First-principles data

With r²SCAN+rVV10 on rescaled r²SCAN geometries, we obtain for one P atom captured by the Si monovacancy in orthorhombic ZrSi2 (space group Cmcm, No. 63) (minimum-energy V_Si site, P neighbors: 2 Si + 6 Zr, incl. E_f(V_Si), μ_P from P2(g), μ_Si from elemental Si) (remark: not checked against measurements) an energy of solution ΔE_sol (ZPE not included) of -1.22 eV and a solution energy with zero-point vibrational energy (ZPVE) evaluated at the r2SCAN level of -1.19 eV.
With PBEsol on r²SCAN geometries, we obtain for Nb on Al's site in Ni2Al3 (space group P-3m1) (the lowest of the inequivalent sites, rich limits set by the pure elements or spontaneous vacancies, ignoring other compounds) (remark: not checked against measurements) a solution energy of Nb under Ni-rich conditions, relative to bulk Nb of 0.66 eV and a solution energy of Nb under Al-rich conditions, relative to bulk Nb of 1.70 eV.
Calculations on Sc(Mo) in orthorhombic Mo2C (space group Pbcn, No. 60) (element-rich limits at μi = μi(pure element) or where a vacancy formation energy reaches zero, other compounds neglected) with PBEsol on r²SCAN geometries (remark: not checked against measurements) yield a solution energy of Sc under Mo-rich conditions, relative to bulk Sc of -0.85 eV and a solution energy of Sc under C-rich conditions, relative to bulk Sc of -1.15 eV.
Calculations on interstitially incorporated Li in amorphous Ti42Si8N50 (largest-void insertion with ionic relaxation, mean of the per-site values) with RPBE on r²SCAN geometries (remark: not checked against measurements; a learned potential made the glass; the glass settled further at some sites) yield an incorporation energy with respect to bulk Li of -0.84 eV.
With PBEsol on r²SCAN geometries, we obtain for Na(Ta) in hexagonal TaN (space group P-6m2, No. 187) (remark: not checked against measurements; a structure wasn't relaxed in its final electronic state) a heat of solution of sodium (references: bulk Na and bulk Ta) of 3.98 eV.
With r2SCAN meta-GGA, we obtain for one P atom captured by the Mo monovacancy in orthorhombic MoN (space group Pnma, No. 62) (P neighboring 3 N, incl. Mo vacancy formation, μ_P from P2(g), μ_Mo from pure Mo) (remark: not checked against measurements; the defect's cell may have distorted, which slightly raises its energy) an energy of solution ΔE_sol (ZPE not included) of 2.68 eV and a heat of solution with zero-point correction of 2.72 eV.
Calculations on interstitial B in AuAl2 (space group Fm-3m) (most stable site, B takes a site of Au and pushes that atom out, B next to 8 Al, host Au displaced off the lattice sites, B taken from B2H6 with release of H2) with r2SCAN meta-GGA (remark: not checked against measurements; the lowest interstitial has a host atom off its site, which may take a high barrier to reach) yield an energy of solution ΔE_sol (ZPE not included) of 2.92 eV and a heat of solution with zero-point correction of 2.54 eV.
With PBEsol on r²SCAN geometries, we obtain for sp²-bonded a-BN with one extra Rh atom (net charge +1, Fermi energy at midgap, cell average over ground-state sites) (remark: not checked against measurements; the glass is a bond-switching model; the guest binds to a flaw of the glass in some cells; the glass settled further in some cells) an incorporation energy with respect to bulk Rh of 1.63 eV and an insertion energy relative to an isolated Rh atom of -5.04 eV.
Calculations on Y on Hf's site in HfB2 (space group P6/mmm) with PBEsol on r²SCAN geometries (remark: not checked against measurements; may not be converged with the cell's size) yield a heat of solution of yttrium (references: bulk Y and bulk Hf) of 1.26 eV.
Calculations on Mo-site vanadium in cubic AlMo3 (space group Pm-3n, No. 223) with r2SCAN meta-GGA (remark: not checked against measurements) yield a heat of solution of vanadium (references: bulk V and bulk Mo) of -0.18 eV.
With optB86b-vdW on r²SCAN geometries, we obtain for La(Al) in hexagonal AlTa2C (space group P6_3/mmc, No. 194) (remark: not checked against measurements) a heat of solution of lanthanum (references: bulk La and bulk Al) of 3.25 eV.
Calculations on F(i) in hexagonal ZrB2 (space group P6/mmm, No. 191) (most favorable position, F surrounded by 3 Zr and 8 B atoms, supplied by HF decomposition with H2 evolution) with PBEsol on rescaled r²SCAN geometries (remark: not checked against measurements) yield an energy of solution ΔE_sol (ZPE not included) of 5.70 eV and a solution energy with zero-point vibrational energy (ZPVE) evaluated at the r2SCAN level of 5.68 eV.
With r²SCAN+rVV10 on r²SCAN geometries, we obtain for a single Ta atom inserted into an amorphous SiCN:H network with 39 at.% H (net charge +2, Fermi energy at midgap, cell average over ground-state sites) (remark: not checked against measurements; the glass is a bond-switching model; the glass settled further in some cells) an incorporation energy with respect to bulk Ta of 3.93 eV and an insertion energy relative to an isolated Ta atom of -4.37 eV.
Calculations on a single Ag impurity atom in glassy SiOₓ with x = 1.5 (net charge 0, mean of per-cell minimum-energy sites) with r²SCAN+rVV10 on r²SCAN geometries (remark: not checked against measurements; the glass is a bond-switching model; charge or spin leaves the guest in some cells) yield an incorporation energy with respect to bulk Ag of 2.17 eV and an insertion energy relative to an isolated Ag atom of -1.00 eV.
With RPBE on r²SCAN geometries, we obtain for Ga(Ta) in trigonal Ta2C (space group P-3m1, No. 164) (element-rich limits at μi = μi(pure element) or where a vacancy formation energy reaches zero, other compounds neglected) (remark: not checked against measurements) a solution energy of Ga under Ta-rich conditions, relative to bulk Ga of 2.69 eV and a solution energy of Ga under C-rich conditions, relative to bulk Ga of 1.70 eV.
With r2SCAN meta-GGA, we obtain for interstitially incorporated P in amorphous Ta75Si25 (largest-void insertion with ionic relaxation, mean of the per-site values) (remark: not checked against measurements; a learned potential made the glass) an incorporation energy with respect to bulk P of -1.17 eV.
With r2SCAN meta-GGA, we obtain for Cu(i) in cubic RuSi (space group Pm-3m, No. 221) (remark: not checked against measurements) a heat of solution of Cu from bulk copper of 6.43 eV.
With PBEsol on r²SCAN geometries, we obtain for Ru on Rh's site in RhAl (space group Pm-3m) (remark: not checked against measurements) a heat of solution of ruthenium (references: bulk Ru and bulk Rh) of 0.38 eV.
With r2SCAN meta-GGA, we obtain for Br(i) in cubic AlOs (space group Pm-3m, No. 221) (most favorable position, Br surrounded by 2 Al and 4 Os atoms, supplied by HBr decomposition with H2 evolution) (remark: not checked against measurements; the small cell strains the interstitial, raising its energy) an energy of solution ΔE_sol (ZPE not included) of 8.85 eV and a heat of solution with zero-point correction of 8.87 eV.
With PBEsol on r²SCAN geometries, we obtain for Ca on Si's site in Mo3Si (space group Pm-3n) (rich limits set by the pure elements or spontaneous vacancies, ignoring other compounds) (remark: not checked against measurements) a solution energy of Ca under Mo-rich conditions, relative to bulk Ca of 3.75 eV and a solution energy of Ca under Si-rich conditions, relative to bulk Ca of 5.23 eV.
Calculations on C trapped at a vacancy of N in Nb2N (space group P-31m) (the lowest of the inequivalent N sites, C next to 6 Nb, including the vacancy's formation, C taken from CH4 with release of H2, removed N referred to the pure element) with r2SCAN meta-GGA (remark: not checked against measurements) yield an energy of solution ΔE_sol (ZPE not included) of 2.43 eV and a heat of solution with zero-point correction of 1.88 eV.
Calculations on Ti-site K in Si2Ti (space group Fddd) (Δμi ≤ 0 and vacancy E_f ≥ 0 as the only bounds on the rich limits, no limits from other compounds) with PBEsol on r²SCAN geometries (remark: not checked against measurements) yield a solution energy of K under Ti-rich conditions, relative to bulk K of 7.52 eV and a solution energy of K under Si-rich conditions, relative to bulk K of 5.51 eV.
Calculations on Re(Ti) in cubic TiRu (space group Pm-3m, No. 221) with RPBE on r²SCAN geometries (remark: not checked against measurements; may not be converged with the cell's size) yield a heat of solution of rhenium (references: bulk Re and bulk Ti) of 2.34 eV.
With r²SCAN+rVV10 on rescaled r²SCAN geometries, we obtain for one Ar atom captured by the Si monovacancy in orthorhombic TiSi (space group Pnma, No. 62) (Ar with 5 Ti and 2 Si neighbors, including vacancy formation, chemical potentials from gaseous Ar and pure Si) (remark: not checked against measurements) an energy of solution ΔE_sol (ZPE not included) of 7.14 eV and a solution energy with zero-point vibrational energy (ZPVE) evaluated at the r2SCAN level of 7.18 eV.